DFT results

We ran DFT-r2SCAN on CsHg2TlTeSe3 in P1 and found that its mean Se–neighbor distance (2 nearest neighbors) is 2.590 angstrom.
When CdBe2Se3 (cadmium beryllium selenide) in Cc, monoclinic is calculated with DFT-HSE06, the mean Se–neighbor distance (2 nearest neighbors) is 2.248 angstrom.
We ran DFT-r2SCAN on TlHg2CsTe3Se in P1, triclinic and found that its mean Se–neighbor distance (2 nearest neighbors) is 2.598 angstrom.
When Li4Cs4Se3S in Cm, monoclinic is calculated with DFT-HSE06, the mean Se–neighbor distance (2 nearest neighbors) is 2.335 angstrom and the mean S–neighbor distance (2 nearest neighbors) is 2.215 angstrom.